DFT results

tetragonal InMg3N3 (P4/mmm, tetragonal) by DFT (LDA) → DOS within ~0.2 eV of E_F 0.401 states/eV per atom
orthorhombic Co5As (Cmmm, orthorhombic) by WC → DOS within ~0.2 eV of E_F 1.024 states/eV per atom, spin polarisation near the Fermi level -34.06 %, highest spin moment of any atom 1.436 Bohr magnetons
hexagonal BiAgPb (P63mc, hexagonal), keeping the CdAgBi lattice by SCAN → DOS within ~0.2 eV of E_F 0.320 states/eV per atom
V3CuN (Pm-3m), on the lattice of Co3CuN by DFT (LDA) → DOS within ~0.2 eV of E_F 0.889 states/eV per atom